First-principles data

C6Cr3Mo2W (P3m1) by DFT (r2SCAN) → formation energy -0.03 eV/atom
β-osmium tetraphosphide (P-1) by DFT (LDA) (remark: doubtful: it includes the strain energy of another functional's geometry) → formation energy -0.46 eV/atom
BaCaSb (P4/nmm) by DFT (LDA) (remark: doubtful: it includes the strain energy of another functional's geometry) → formation energy -0.89 eV/atom
Mo8Ti (I4/mmm) by DFT (r2SCAN) → formation energy -0.09 eV/atom